First-principles data

compound  symmetry  case  theory  result
TiTa3O6  R-3  -  r²SCAN+U  V/N 13.0 Å³/atom
Sr2SnS4  Ama2  F on the S site (F_S), 4b position, fractional coordinates 0.25, 0.07, 0.81, optimal growth conditions for forming the defect  r²SCAN+rVV10 with HSE06 band edges  defect formation energy at mid-gap 1.03 eV